We ran r2SCAN molecular dynamics on the recoil ejection of SiH from the surface of pristine Si(100) in the p(2×2) buckled-dimer reconstruction after an uptake of 0.8 HBr nm⁻² (recoil: 8.174 eV to whole SiH, direction: outward normal, Si-Si bonds to surface: 3, depth of group's Si below highest atom: 2.02 Å, cell: 1.18 nm², temperature: 0 K, one trajectory) and found that its rise in potential energy 7.47 fs into the simulation is 1.05 eV, its rise in potential energy 15.62 fs into the simulation is 3.17 eV, its rise in potential energy 26.1 fs into the simulation is 5.26 eV, its rise in potential energy 39.28 fs into the simulation is 6.08 eV, its rise in potential energy 56.06 fs into the simulation is 6.26 eV and its rise in potential energy 76.09 fs into the simulation is 6.80 eV.